DFT results

formula  space group  functional  result
(0001) Ga2Ti3B4 surface  No. 187  DFT-r2SCAN  surface energy γ 0.91 J/m^2
Ru5FeMn2  No. 38  DFT-r2SCAN  largest atomic magnetic moment 3.37 Bohr magnetons; saturation magnetic polarisation Js 0.11 T; spin polarization ratio at the Fermi energy (absolute value) 3 %; lowest energy among non-FM spin configurations, referenced to FM -200 meV per magnetic atom